Simulation summary

At the DFT-PBEsol level, neutral Hᵢ in hexagonal NbSiC₂ in No. 186 (32-atom cell, from the pure elements) (remark: doubtful: it includes the strain energy of another functional's geometry) shows a defect formation energy of -0.44 eV. According to vdW-DF-cx, Cd substituting for Mg in MgCuZn in Imma (25% Cd) has a density of states within about 0.4 eV of the Fermi level of 0.229 states/eV per atom. According to DFT-PBE, the (110) surface of fluorite-type PtAl2 in Fm-3m (4.2 Å film) has a surface energy of 1.38 J/m². According to PW91, the rhombohedral ordered InP₀.₅Sb₀.₅ (112̄0) surface in No. 160 (6.6 Å film) has an electron affinity of 4.27 eV.